Calculated properties

amorphous InGaZnO4 of low density (4.75 g/cm³), O atom (bonded to 1 In and 2 Ga; 3.46 Å from the defect) at an O vacancy holding one H (charge -1; as H on metal; the missing O was bonded to 2 In and 1 Ga; nearest metals Ga at 1.7 Å, In at 2.6 Å, Ga at 3.2 Å, Zn at 3.3 Å and In at 3.5 Å); HSE06 on r2SCAN geometries (remark: such values missed their lab check; a learned potential made the glass; it may ionize in a larger cell; metals trap two of the electrons, and in HSE06 such forms are almost never as stable as charge +1); quadrupole coupling C_Q of ¹⁷O: 4.93 MHz